At the r2SCAN+rVV10 level, one Sr atom on free-standing monolayer 1H-MoS2 with O in place of both S atoms of one column (remark: this method missed its lab check; may not be converged) shows an E_bind at the most favourable binding site, free-atom reference, positive when bound of 2.68 eV, a transition-state energy for penetration relative to the free atom of 4.68 eV, a formation energy at the most stable site, referenced to bulk Sr of -0.70 eV, a saddle-point energy for Sr permeation through the sheet, relative to bulk Sr of 6.66 eV, a most favourable site energy, adatom on the perfect sheet taken as zero of -0.92 eV and a transition-state energy for passing through the sheet, relative to an adatom on the pristine sheet of 6.44 eV.
According to r2SCAN ΔSCF on r2SCAN+rVV10 geometries, a Cl atom (bonded to 3 W of the surface; one of 2 alike) of reacted WCl6 (split into Cl4W (on W) and 2 × Cl (on W)) on pristine W(110) (adsorbed at a surface density of 0.88 × 10¹⁴ per cm²) (remark: not checked against measurements; other products may be lower) has a Cl 2p3/2 binding energy shift relative to Cl bonded to W in gas-phase WCl6 (work function of the adsorbate-free surface added) of -1.24 eV, a Cl 2p3/2 BE shift, initial-state part (adsorbate-free surface WF added, reference: Cl bonded to W in gas-phase WCl6) of 0.98 eV and an electronic relaxation part of the work-function-corrected chlorine 2p3/2 XPS shift vs. Cl attached to W in WCl6 vapour (Φ of the adsorbate-free surface added) of -2.22 eV.
At the r2SCAN level, a freestanding 2.43-nm-thick (010)-oriented thin film of hafnium disilicide in #63 (16-atomic-layer slab, both surfaces Si-terminated, unrelaxed spacing of 2.10 Å to the subsurface Hf layer, T = 300 K, transport along [100]) (remark: not checked against measurements) shows a ballistic conductance normalised to width of 12.9 G₀/nm, a ballistic electrical conductance divided by cross-section area of 0.411 ×10¹⁵ S/m², a ballistic conductance per unit area relative to bulk of 1.13 and a σ/σ_bulk (same constant τ) of 0.986.
According to r2SCAN+rVV10, antipolar orthorhombic (Pbca) Hf0.5Zr0.5O2 with S on 1.56% of the anion sites (zero stress, one Hf16Zr16O63S special quasirandom structure (SQS)) has a cell volume divided by the number of cation sites of 33.56 Å^3.
According to optB88-vdW//rev-vdW-DF2, the reaction Ti(cyclo[CCHCHCHCHCH])(C6H6)* → Ti(C6H6)* + cyclo[CCHCHCHCHCH]* on Si/Ti-terminated C54-TiSi2(131) (axes a < b < c) (remark: this method puts whole depositions too far uphill) has a Δ_rE for separately adsorbed species of -0.24 eV.
At the PBEsol ΔSCF on r2SCAN geometries level, the complex formed by the hydrogen interstitial and the hydrogen interstitial in rhombohedral lanthanum aluminium oxide in #167 (charge +2, atom: O with 1 H at 0.98 Å, 2 Al at 1.96 to 2.03 Å and 4 La at 2.59 to 3.03 Å, 1.0 Å from the defect) (remark: such values missed their lab check) shows an O 1s core-level shift relative to the perfect crystal of 2.41 eV.
According to r2SCAN, an In atom (neighbours O at 2.07, 2.09, 2.17, 2.18 and 2.30 Å; nearest metal In at 3.14 Å; 5.12 Å from the defect) at an O vacancy with one H 3.3 Å away (charge 0; as H on metal; the missing O was bonded to 3 In; the metals nearest to the vacant site are In at 1.6 Å, In at 2.1 Å, In at 2.4 Å, In at 3.1 Å and In at 3.8 Å) in In2O3 with an amorphous structure (remark: not checked against measurements; a learned potential made the glass; this method's Ga and In couplings were 30 to 70% too small in two measured radicals; the isotropic part lacks core polarization; this form is never the stable one in HSE06) has a ¹¹⁵In isotropic hyperfine coupling constant of 117 MHz, a smallest-magnitude principal value of the ¹¹⁵In hyperfine tensor of 114 MHz, a ¹¹⁵In hyperfine coupling tensor principal component (intermediate in magnitude) of 115 MHz and a principal value of A(¹¹⁵In) with the largest magnitude of 123 MHz.
At the r2SCAN+rVV10 level, a free-standing (100) film of 6 cation layers cut from cubic (Fm-3m) HfO2 (with 2 H2O taken up on each face per 25 Å² cell) (remark: not checked against measurements; the film left that phase as it relaxed, and what it became depends on the search; sensitive to the arrangement of H; the k-mesh can miss a band edge) shows an ionisation energy I measured to the upper of the slab's two vacuum levels of 6.61 eV and an ionization energy (IE) on the side with the lower vacuum energy of 5.38 eV.
According to RPBE on r2SCAN geometries, Au migration by the vacancy mechanism in NbB2 in P6/mmm (on Nb's site, paired with a vacancy of Nb) (remark: not checked against measurements) has an impurity–vacancy binding energy (positive if attractive) of 0.88 eV.
According to harmonic transition-state theory on RPBE//rev-vdW-DF2, the reaction Ni(CH2CHCH2)(Cp)* → Ni(CH2CHCH)(Cp)* + H* on Ni-terminated δ-Ni2Si(100) (axes b < a < c) (remark: an adsorbate's ring lies on the surface, and has nearly left its metal) has a lg(k_fwd/s⁻¹) at 200 °C of 8.6, a lg(k_fwd/s⁻¹) at 300 °C of 9.3, a lg(k_fwd/s⁻¹) at 400 °C of 9.8 and a 300 °C reverse rate constant per site at unit coverages, log10(k/s⁻¹) of 10.2.
At the r2SCAN level, an O atom (bonded to 4 In; 3.88 Å from the defect) at interstitial H (charge -1; as a hydroxyl; nearest metals Zn at 2.3 Å, In at 2.4 Å, In at 2.5 Å, In at 3.0 Å and In at 3.2 Å) in amorphous In-Ga-Zn oxide (In:Ga:Zn = 3:1:1) (remark: such values missed their lab check; a learned potential made the glass; it may ionize in a larger cell; metals trap two of the electrons, and in HSE06 such forms are almost never as stable as charge +1) shows a ¹⁷O quadrupole coupling C_Q (eQV_zz/h) of -2.63 MHz and a η (EFG) of 0.45.
At the LDA level, perovskite SrZrO3 with 1 La for Sr and 1 K for Sr in 8 formula units (lowest arrangement found, stress-free, space group Pm, pseudocubic axes a ≤ b ≤ c, single domain at 0 K and fixed strain) (remark: the same calculation in r2SCAN+rVV10 missed its lab check; the cell is polar, so this may be a frozen ferroelectric's response) shows a mean zero-frequency dielectric permittivity ε(0) of 32.3, a static k-value in the a direction of 33.2, a total (electronic + ionic) dielectric constant along b of 34.1 and a zero-frequency relative permittivity for E ∥ c of 29.7.
At the DLPNO-CCSD(T)/CBS//B3LYP-D4 plus ωB97M-V/SMD solvation with no outer waters level, the aqueous equilibrium [TeO(OH)2(H2O)] + H4SiO4 ⇌ [Te(H3SiO4)(OH)3] + H2O (ligand, in any protonation state: silicate) (remark: not checked against measurements, and ωB97M-V/SMD's mean absolute error on binding constants is 9.3 log units) shows a log K_eq at 25 °C of -0.8.
At the r2SCAN level, Ir on Si's site in ZrSi2 in Cmcm (the lowest of the inequivalent sites) shows a q_Bader(Ir) of -1.38 e, a μ(Ir) of 0 μB, a trace of the relaxation volume tensor of 1.3 Å^3, a shortest iridium-silicon distance of 2.50 Å and a shortest iridium-zirconium distance of 2.85 Å.
At the HSE06 level, Ca on Al's site in α-Al2O3 in R-3c (charge +2, spin 3/2, about C3 symmetry, nucleus: Al with 6 O at 1.82 to 1.99 Å, 3.25 Å from the atom with the most spin, mean of 3 alike) (remark: the ground state is unsure; the isotropic part lacks core polarization) shows a ²⁷Al isotropic hyperfine coupling constant of -3.93 MHz and a ²⁷Al anisotropic hyperfine constant b (A∥ = a + 2b) of 0.27 MHz.
At the RPBE ΔSCF on r2SCAN+rVV10 geometries level, a C atom (in C10H9Ni; bonded to H and 2 C, and to 3 Mo of the surface) of reacted NiCp2 (split into C10H9Ni (on Mo) and H (on Mo)) on pristine Mo(110) (adsorbed at a surface density of 0.89 × 10¹⁴ per cm²) (remark: not checked against measurements; other products may be lower) shows a work-function-corrected C 1s binding energy shift vs. C with 4 bonded H neighbours in CH4 vapour (Φ of the adsorbate-free surface added) of -1.88 eV.
According to harmonic transition-state theory on optB88-vdW//rev-vdW-DF2, the reaction C2H5* → CH3* + CH2* on Mo/Si-terminated tetragonal MoSi2(110) (remark: the same calculation in rev-vdW-DF2 missed its lab check on barriers) has a lg(k_fwd/s⁻¹) at 200 °C of -2.5, a lg(k_fwd/s⁻¹) at 300 °C of 0.3, a lg(k_fwd/s⁻¹) at 400 °C of 2.2 and a 300 °C reverse rate constant per site at unit coverages, log10(k/s⁻¹) of 0.3.
At the HSE06 level, the complex formed by scandium incorporated on the magnesium sublattice and a missing magnesium atom in B1 magnesium monoxide (most stable configuration of each charge state) (remark: the supercell may bias an open shell's anisotropy; not checked against measurements) shows a lowest (most negative or least positive) strain derivative of the formation energy among defect orientations, (001) biaxial tension, q = 0 of -95 meV/%, a max. slope of formation energy vs. (001) biaxial tensile strain across orientational variants of the defect, charge 0 of -51 meV/%, a lowest slope of formation energy vs. tensile strain among defect orientations, uniaxial stress along [110], charge 0 of -45 meV/% and a highest slope of formation energy vs. tensile strain among defect orientations, uniaxial stress along [110], charge 0 of -24 meV/%.
At the rev-vdW-DF2//r2SCAN+rVV10 level, the ligand transfer O* + NbCl5 → O-NbCl4* + Cl*, which hands Cl to a top Ga atom (originally bonded to 3 O) on bare beta-Ga2O3(010) (surface area of 1.37 nm² per cell) (remark: not checked against measurements; a barrierless path may exist; a higher saddle may lie on the way; the surface is metastable, as it has a lower form) shows an activation energy E_a, referenced to the adsorbed state of 0.01 eV and a TS energy relative to separated reactants of -3.06 eV.
According to RPBE at r2SCAN's lattice, the complex formed by lanthanum incorporated on the zirconium sublattice and nitrogen incorporated on the oxygen sublattice in monoclinic zirconium(IV) oxide in #14 (charge 0, at a 4-fold site of O, C1 symmetry, local vibrational mode: the only one, mainly a stretch of O-N) (remark: its lab check passed, but had no case like this; may lie within the host's longitudinal optical band) has a harmonic vibrational wavenumber of 809 1/cm.
According to r2SCAN, the Si vacancy on Si-terminated ThSi2-type LaSi2(101) (top atoms shifted to the lowest form found in the cut's own cell) (remark: this method missed its lab check on pure metals' adatoms; a lower path may exist; this form of the face wouldn't be stable in equilibrium) has a migration energy perpendicular to [010] of 1.66 eV.
According to r2SCAN+rVV10 with HSE06 band edges, nickel incorporated on the aluminum sublattice in Al4Sb3As in #215 (ordered alloy) (remark: a further charge may be stable; this method missed its lab check) has a q_min (lowest stable charge state) of -1 e.
At the rev-vdW-DF2 level, the transfer of one hydrogen atom from CH3CH(CH3)OH* to the surface, leaving CH3CH(CH2)OH*, on Ru(0001) initially covered with 1.9 Cp rings/nm² (in-plane cell area 1.59 nm²) shows a transition-state C–H bond length for the bond being broken of 1.49 Å, a magnitude of the imaginary vibrational wavenumber at the saddle point, slab kept rigid of 971 1/cm, a q_ads(TS), net Bader charge of -0.19 e and a zero-point energy contribution to the forward activation barrier of -0.15 eV.
At the PBEsol on r2SCAN geometries level, vacancy-assisted potassium migration in molybdenum mononitride in #62 (substituting for Mo, with an Mo vacancy partner, cell setting b < c < a) (remark: not checked against measurements; the perfect host can distort, which makes this less sure; a structure wasn't relaxed in its final electronic state) shows an impurity–vacancy binding energy (positive if attractive) of 0.64 eV.